- tungsten(VI) oxide (WO3) (P21/c, #14), Au_i center: DFT-r2SCAN (remark: this charge state isn't settled) net atomic charge of Au from Bader analysis, defect charge state +4 1.45 e, net atomic charge of Au from Bader analysis, defect charge state +3 1.23 e, net atomic charge of Au from Bader analysis, defect charge state +1 0.67 e
- ordered Ga0.125Al0.875N (Cm, #8), Au_Ga center, ordered phase of the alloy: DFT-r2SCAN net atomic charge of Au from Bader analysis, defect charge state +2 0.80 e, net atomic charge of Au from Bader analysis, defect charge state +1 0.66 e, net atomic charge of Au from Bader analysis, defect charge state 0 0.50 e, net atomic charge of Au from Bader analysis, defect charge state -1 0.28 e, net atomic charge of Au from Bader analysis, defect charge state -2 0.01 e